Task: estimate the r²SCAN result for an O atom (bonded to 1 In, 1 Ga and 1 Zn; 3.61 Å from the defect) at an O vacancy holding one H (charge +1; as H on metal; the missing O was bonded to 3 In and 1 Zn; nearest metals Zn at 2.0 Å, In at 2.0 Å, In at 2.7 Å, In at 3.1 Å and Ga at 3.3 Å) in amorphous InGaZnO₄ quenched at 3 K/ps (remark: not checked against measurements; a learned potential made the glass; without the cell's charged background, about 0.2 eV higher per unit of positive charge; with the core hole its sign may differ).
Answer: initial-state O 1s binding-energy shift (relative to its element's mean in the defect-free film) -0.22 eV and initial-state O 1s binding-energy shift (relative to the same atom without the defect) -0.18 eV